Calculated properties

(102̄)-oriented SbTeSe₃ surface (P2₁/m, no. 11) by r2SCAN+rVV10 (remark: perhaps lowered by a distortion) → surface energy 0.18 J/m2